Calculated properties

## Zr4Nb4BiSb3 [Amm2]
PBEsol results
density of states within about 0.4 eV of the Fermi level: 0.556 states/eV per atom
highest zone-centre vibration of the computed cell: 252.2 cm⁻¹
energy of mixing from ZrNbSb and ZrNbBi in the I4/mmm structure: 4.338 meV/atom

## YCu11Zn [P-1], neutral Cu vacancy (next to 10 Cu), 26-atom cell
r²SCAN+SOC results
density of states within about 0.4 eV of the Fermi level: 0.358 states/eV per atom

## SrRuAgP [P4/nmm]
LAK results
density of states within about 0.4 eV of the Fermi level: 0.383 states/eV per atom

## Sr7In3O2 [P2/m], substitutional Bi impurity at the In site (next to 2 In and 10 Sr), 1 in 6
vdW-DF results
density of states within about 0.4 eV of the Fermi level: 0.423 states/eV per atom

## V12AuGa3 [Pmmm], neutral Au-on-Ga antisite (site 1 of 2), 32-atom cell
HISS results
density of states within about 0.4 eV of the Fermi level: 0.682 states/eV per atom

## Sr3AuSn3 [P-1], neutral Sn vacancy (next to 2 Sn), 28-atom cell
HSE06 results
density of states within about 0.4 eV of the Fermi level: 0.311 states/eV per atom

## LuAu4 [I4/m]
HSE06 results
density of states within about 0.4 eV of the Fermi level: 0.218 states/eV per atom

## MgV2Ga4 [I4/mmm]
HSE06 results
density of states within about 0.4 eV of the Fermi level: 0.344 states/eV per atom

## YPtP [P-6m2], substitutional Hf impurity at the Y site, 1 in 12
sX-LDA results
density of states within about 0.4 eV of the Fermi level: 0.316 states/eV per atom

## Ca2Cu3Ga [P63/mmc], neutral Ga vacancy, 36-atom cell
r2SCAN results
density of states within about 0.4 eV of the Fermi level: 0.448 states/eV per atom

## La2Cu3Ga [Fmmm], neutral La-on-Ga antisite, 36-atom cell
PBEsol results
density of states within about 0.4 eV of the Fermi level: 0.822 states/eV per atom

## Pt4InP [P4/mmm], neutral In vacancy, 24-atom cell
PBEsol results
density of states within about 0.4 eV of the Fermi level: 0.379 states/eV per atom